With RPBE//rev-vdW-DF2, we obtain for the reaction Cu(dmap)2* → Cu(CH3N(CH3)CH2C(CH3)O)(dmap)* + H* on Al-terminated θ-CuAl2(001) precovered with 16.4 H per nm² (1.83 nm² cell, dmap: 1-dimethylamino-2-propoxide) (remark: the saddle has no imaginary mode on a rigid slab; the surface itself rearranges; the layer rearranges into a higher form than its reference, and a lower one may exist; may include a further rebuilding of the surface) an energy of the transition state relative to the gas-phase reactant of 1.43 eV.